Computed values

HfZr$_2$TiS$_6$O$_2$ (space group C2, monoclinic); MACE-MPA-0+D3(BJ) (machine-learned potential); highest zone-centre vibration of the computed cell: 591.9 cm⁻¹
CsRbAgInBr$_6$ (space group F-43m, cubic); MACE-MPA-0 (machine-learned potential); highest zone-centre vibration of the computed cell: 163.0 cm⁻¹
hexagonal niobium diboride; PET-MAD-S 1.6 (machine-learned potential); highest zone-centre vibration of the computed cell: 758.6 cm⁻¹
ordered Sn$_{0.5}$Ge$_{0.5}$O$_2$ (space group C2, monoclinic); PBEsol; highest zone-centre vibration of the computed cell: 897.9 cm⁻¹